Calculated properties

## ruthenium(III) bromide (RuBr3) [P63/mcm], S(Br) defect, sublattice concentration 1/18
rev-vdW-DF2 results
substitution energy: 0.37 eV

## V3CN2 [P-3m1]
PET-OMat-S (machine-learned potential) results
volume: 8.9 Å³ per atom